- Co2Sn3S3 [R-3]: r²SCAN shifted to the HSE06 gap refractive index for 589 nm light polarised normal to the c axis 5.22, RI at 589 nm (along c) 4.86
- rhombohedral Ta3MoSeS7 [R3m, #160]: r²SCAN+rVV10 (ρλ)_max (worst transport axis) 600 ×10⁻¹⁶ Ω m², transport spin polarisation 14 %
- trigonal Rb3AcSb2O6 [P-3m1, #164]: r²SCAN valence-band separation E_v1 − E_v2 0.29 eV
- orthorhombic VWB2 [Pmc21, #26]: r²SCAN average interband contribution to Im(ε) in the 800–2500 nm range 39
- zinc-blende CoO: r²SCAN+U largest spin magnetic moment in an atom-centered sphere 2.44 μ_B [experiment: CoO (Fm-3m): ordered moment = 3.8 μB (for Co, bulk)]
- Ca8Rh3Ag2 [Cmmm]: r²SCAN mean atoms-in-molecules (AIM) basin volume for Ca 16.7 Å³, mean atoms-in-molecules (AIM) basin volume for Rh 40.2 Å³, mean atoms-in-molecules (AIM) basin volume for Ag 49.5 Å³
- trigonal Ge3TeSe2 [P3m1, #156]: r²SCAN+rVV10 valence-band separation E_v1 − E_v2 0.49 eV
- CaMgZn10 [Pmmm]: r²SCAN V/N 16 Å³ per atom